Simulation summary

1. NiCo14 (P42/mnm): DFT-r2SCAN lowest antisite pair formation energy -0.08 eV
2. ZnMg3Te4 (I-42m), elements: metals: r²SCAN+rVV10 lowest antisite pair formation energy -0.01 eV
3. Bi4As2S3 (P-3m1): HSE06+D3 lowest antisite pair formation energy 1.28 eV
4. Cu2HgSnTe3S (Cm): DFT-r2SCAN lowest antisite pair formation energy 0.14 eV
5. ε-Cu3Sb (Pmmn): DFT-r2SCAN lowest antisite pair formation energy 0.85 eV
6. BiNi2Tm5 (I4/mcm): DFT-r2SCAN lowest antisite pair formation energy 1.18 eV
7. GaPr2Te (Cmcm): DFT-r2SCAN lowest antisite pair formation energy 0.53 eV
8. CoZr2 (I4/mcm), elements: metals: DFT-PBEsol lowest antisite pair formation energy 1.94 eV
9. Hf4SrN5 (I4/m): DFT-r2SCAN lowest antisite pair formation energy -1.14 eV
10. AgAl3As2Te2 (P-4m2): DFT-r2SCAN lowest antisite pair formation energy 0.95 eV
11. Cu2BeSiSe4 (I-42m): DFT-r2SCAN lowest antisite pair formation energy 0.05 eV
12. SnRhCuS4 (P4122), elements: metals: DFT-HSE06 lowest antisite pair formation energy 0.40 eV
13. HgDyCsTe3 (Cmcm): r²SCAN+rVV10 lowest antisite pair formation energy 1.74 eV
14. Cr3S4-type FeTi2S4 (C2/m): DFT-r2SCAN lowest antisite pair formation energy 0.62 eV
15. PtLa4Se3 (R-3m), elements: metals: r²SCAN+rVV10 lowest antisite pair formation energy 6.10 eV